First-principles data

When C₂H₅* → CH₃CH* + H* on the Al-terminated Ni₂Al₃(101̄1) surface is calculated with RPBE//rev-vdW-DF2 (remark: not checked against measurements), the reaction energy at infinite separation of the adsorbed species is 0.02 eV.